Calculations on a neutral phosphorus monovacancy (site 5 of 6) in InAl5P6 (P3m1, #156) (48-atom supercell, referenced to the pure elements) with RPBE (remark: doubtful: it includes the strain energy of another functional's geometry) yield a ΔEf of 3.84 eV. With GGA-PBE, we obtain for the (001) face of low cristobalite (silica) (t_film = 8.8 Å) an IP of 8.15 eV. Experimentally, SiO2 (amorphous) has an ionisation energy of 9.4 eV. Calculations on the (110) face of PbGe (F-43m, #216) (t_film = 18.2 Å) with AM05 (remark: doubtful: it includes the strain energy of another functional's geometry) yield a specific surface energy of 0.56 J/m2. Calculations on Lu3AlO6 (R-3, #148) with DFT-LDA yield an average volume per atom of 12.0 A^3/atom. Calculations on a (110)-oriented film of SnSeS (roughly 8 Å in thickness, a {100} face of the cubic parent, outermost sulfur substituted with oxygen) with HSE06@PBE yield a theoretical Eg of 1.37 eV. With PBE0@PBE, we obtain for the (11-20) face of InYAl2N4 (P3m1, #156) (t_film = 8.5 Å) an IP of 5.54 eV. With PET-OMAD-S (machine-learned potential), we obtain for In2PN (P-4m2, #115) a B0 of 91 GPa. With GGA-PBEsol, we obtain for the (010) face of GeSiO4 (P21/c, #14) (t_film = 4.3 Å) an electron affinity χ of 5.53 eV. With GGA-PBEsol, we obtain for HfZr3N4 (Pm-3m, #221) a formation energy of -1.97 eV/atom. Calculations on the (100) face of ZrCuSiAs (P4/nmm, #129) (t_film = 7.3 Å) with GGA-PBEsol yield a specific surface energy of 1.81 J/m2. Calculations on a neutral niobium monovacancy in Nb2CN (R-3m, #166) (28-atom supercell, referenced to the pure elements) with GGA-PBEsol (remark: doubtful: it includes the strain energy of another functional's geometry) yield a ΔEf of 2.76 eV. With HSE06@PBE, we obtain for a (110) film of TlI (about 15 Å thick, with Rb for the outermost Tl) a theoretical Eg of 2.40 eV. Calculations on NaBiSeTe (R3m, #160) with SevenNet-0 (machine-learned potential) yield a stiffness matrix element C44 of 12.12 GPa, an isotropic Poisson ratio (VRH) of 0.311, a longitudinal wave speed cL in a polycrystal of 2.789 km/s, a polycrystalline shear wave velocity of 1.460 km/s and an elastic Debye temperature θD of 155.5 K. Calculations on TaSbO5 (Pm, #6) with DFT-LDA yield an average volume per atom of 13.5 A^3/atom. With EAM (force field), we obtain for the (11-20) surface of NiFe (P-6m2) (6.2 Å film) a specific surface energy of 1.83 J/m2. Calculations on a neutral rubidium monovacancy (4-fold site) in Rb4STe (R-3m, #166) (supercell size: 24 atoms) with GGA-PBE yield a theoretical maximum bandgap in the neighbourhood of the Fermi energy of 1.855 eV and a theoretical gap between the highest occupied and lowest unoccupied levels of 0.000 eV. With GGA-PBE, we obtain for TiVNb2O8 (C222, #21) a D(E) averaged from about 0.4 eV below to about 0.4 eV above EF of 0.451 states/eV per atom, an electron spin polarization in an energy window around EF of 63.23 %, a maximum site-projected spin moment of 1.582 μ_B and an enthalpy of mixing ΔH_mix from the I-4m2 end members VNbO4 and TiNbO4 of -17.06 meV per atom. With PET-MAD-S 1.6 (machine-learned potential), we obtain for Cs2PbGeI6 (P4/m, #83) a formation energy of -1.19 eV/atom. With DFT-LDA, we obtain for an isolated sheet of WS2 (tungsten disulfide) (P63/mmc, #194) (3 ML) a cleavage energy Ecl of 0.34 J/m2. With GGA-PBEsol, we obtain for SnGe3Si8 (P1) a formation energy of 0.04 eV/atom. Calculations on ScCuS2 (P3m1, #156) with LAK (remark: doubtful: it includes the strain energy of another functional's geometry) yield a formation energy of -1.50 eV/atom. Calculations on an isolated sheet of MoSeTe with GLLB-SC yield a hole effective mass (harmonic mean over directions) of 0.779 m_0. With GGA-PBE, we obtain for Hf3Ti2N5 (R-3m, #166) a D(E) averaged from about 0.4 eV below to about 0.4 eV above EF of 0.377 states/eV per atom. Calculations on the (11-20) face of SrGaAl (P-6m2, #187) (t_film = 10.9 Å) with PET-MAD-S 1.6 (machine-learned potential) yield a specific surface energy of 1.12 J/m2. Calculations on Ga4AlP4Sb (Cm) with PBE+D3(BJ) (remark: doubtful: it includes the strain energy of another functional's geometry) yield a formation energy of -0.36 eV/atom. With r²SCAN, we obtain for the (0001) surface of hexagonal Na3Sb (P63/mmc) (14.3 Å film) a specific surface energy of 0.30 J/m2. Calculations on the (010) face of CrPd3Co2O6 (C2/m, #12) (t_film = 8.5 Å) with GGA-PBEsol yield a magnetic moment per atom of 0.35 μB per atom. Calculations on the (100) face of ZrGa3 (I4/mmm, #139) (t_film = 7.8 Å) with GGA-PBE yield a work function of 4.18 eV. Calculations on In4N3Br3 (Cm, #8) with MACE-MPA-0 (machine-learned potential) yield a formation energy of -0.09 eV/atom. With GGA-PBE, we obtain for the (110) face of half-Heusler ZrCoBi (t_film = 10.9 Å) (remark: doubtful: it includes the strain energy of another functional's geometry) a specific surface energy of 1.43 J/m2. Calculations on Si3GeN4O2 (P1) with GGA-PBEsol yield a conduction-band effective mass of 0.50 m_0. Calculations on tantalum at the titanium position in TiSnS4 (P2/m, #10) (1/4 substitution) with PBE+D3(BJ) yield a lattice parameter a of 5.649 angstrom, a b of 3.510 angstrom, a lattice constant c of 6.290 angstrom, a ⟨dNN⟩ (dopant site, 6-fold coordination) of 2.464 angstrom and a change in cell volume per atom of 1.811 %.